DFT results

Q: What does r²SCAN+rVV10 on rescaled PBEsol geometries give for the B step (close-packed, with a triangular microfacet) on the (111) surface of Al3Sc (L12 structure, unreconstructed, one layer high, from the vicinal (332) surface with terraces 13.3 Å wide, lowest-energy edge termination in PBEsol at midway chemical potentials, whose least coordinated atom is Al with 7 neighbours, with 0.33 fewer Sc atoms per period than the crystal and its terraces would have) (remark: this method missed its lab check)?
A: The step energy per repeat unit at the midpoint of the pure-element chemical potential limits is 636 meV, the formation energy per unit length of step edge (chemical potentials centered between the pure-element bounds) is 110.3 meV/Å, the step formation energy per period in the Al-rich limit (μ_Al of pure Al) is 311 meV and the step formation energy per period in the Sc-rich limit (μ_Sc of pure Sc) is 962 meV.

Q: What does PBEsol give for the close-packed B-type step (triangular microfacet) on the (111) surface of cubic Ir (iridium) (Fm-3m) (unreconstructed, monatomic step, from vicinal (553), terrace width 10.2 Å) (remark: the same calculation in r2SCAN+rVV10 missed its lab check)?
A: The energy to form one repeat length of step edge is 655 meV and the ledge energy per unit length is 241.5 meV/Å.

Q: What does RPBE on rescaled PBEsol geometries give for the close-packed B-type step (triangular microfacet) on the (111) surface of CoSi2 (cobalt disilicide) (cubic fluorite, unreconstructed, terrace termination: full Si-Co-Si layer, step height: one layer, vicinal plane: (331), terrace width: 7.6 Å, edge: second lowest in PBEsol energy at midpoint μ, least coordinated edge atom: Si (CN 4), Si excess over bulk and terraces: 1 per period) (remark: the same calculation in r2SCAN+rVV10 missed its lab check)?
A: The step energy per repeat unit at the midpoint of the pure-element chemical potential limits is 1140 meV, the formation energy per unit length of step edge (chemical potentials centered between the pure-element bounds) is 299.4 meV/Å, the step formation energy per period in the Co-rich limit (μ_Co of pure Co) is 1458 meV and the step formation energy per period in the Si-rich limit (μ_Si of pure Si) is 822 meV.

Q: What does RPBE on rescaled PBEsol geometries give for the step along [001] on the (110) surface of NiAl (Pm-3m) (unreconstructed, one layer high, from the vicinal (320) surface with terraces 10.1 Å wide, second lowest-energy edge termination in PBEsol at midway chemical potentials, whose least coordinated atom is Ni with 8 neighbours, with 0.5 fewer Al atoms per period than the crystal and its terraces would have) (remark: the same calculation in r2SCAN+rVV10 missed its lab check)?
A: The step energy per repeat unit at the midpoint of the pure-element chemical potential limits is 729 meV, the formation energy per unit length of step edge (chemical potentials centered between the pure-element bounds) is 250.2 meV/Å, the step formation energy per period in the Ni-rich limit (μ_Ni of pure Ni) is 407 meV and the step formation energy per period in the Al-rich limit (μ_Al of pure Al) is 1052 meV.

Task: estimate the LDA on rescaled PBEsol geometries result for the step along [011] on the (100) surface of Cu (Fm-3m) (unreconstructed, one layer high, from the vicinal (3 -1 1) surface with terraces 3.8 Å wide) (remark: the same calculation in r2SCAN+rVV10 missed its lab check).
Answer: energy to form one repeat length of step edge 198 meV and ledge energy per unit length 79.3 meV/Å

Task: estimate the r²SCAN+rVV10 on rescaled PBEsol geometries result for the open step (edge ∥ [11-2]) on the (111) surface (N termination) of cubic TiN (titanium(III) nitride) (Fm-3m) (unreconstructed, one layer high, from the vicinal (153) surface with terraces 4.5 Å wide, second lowest-energy edge termination in PBEsol at midway chemical potentials, whose least coordinated atom is N with 2 neighbours, stoichiometric) (remark: this method missed its lab check; a single point with large forces left, so relaxing it would change the energy; may include a rearrangement that the flat terrace's cell can't make; the unreconstructed terrace may be unstable against steps).
Answer: energy to form one repeat length of step edge 1060 meV and ledge energy per unit length 204.5 meV/Å

Task: estimate the r²SCAN+rVV10 on rescaled PBEsol geometries result for the A step (close-packed, with a square microfacet) on the (111) surface of NiSi2 (fluorite structure, unreconstructed, terrace ending in a whole Si-Ni-Si layer, one layer high, from the vicinal (223) surface with terraces 15.4 Å wide, third lowest-energy edge termination in PBEsol at midway chemical potentials, whose least coordinated atom is Ni with 4 neighbours, with 1 fewer Si atom per period than the crystal and its terraces would have) (remark: this method missed its lab check).
Answer: step energy per repeat unit at the midpoint of the pure-element chemical potential limits 1044 meV, formation energy per unit length of step edge (chemical potentials centered between the pure-element bounds) 274.7 meV/Å, step formation energy per period in the Ni-rich limit (μ_Ni of pure Ni) 773 meV and step formation energy per period in the Si-rich limit (μ_Si of pure Si) 1316 meV

Q: What does RPBE on rescaled PBEsol geometries give for the step edge parallel to [1-11] between (110) terraces of MoSi2 (moly disilicide) (C11b structure, unreconstructed, one layer high, from the vicinal (2 1 -1) surface with terraces 5.9 Å wide, second lowest-energy edge termination in PBEsol at midway chemical potentials, whose least coordinated atom is Si with 5 neighbours, with 1 more Si atom per period than the crystal and its terraces would have) (remark: the same calculation in r2SCAN+rVV10 missed its lab check)?
A: The step energy per repeat unit at the midpoint of the pure-element chemical potential limits is 765 meV, the formation energy per unit length of step edge (chemical potentials centered between the pure-element bounds) is 167.8 meV/Å, the step formation energy per period in the Mo-rich limit (μ_Mo of pure Mo) is 1115 meV and the step formation energy per period in the Si-rich limit (μ_Si of pure Si) is 416 meV.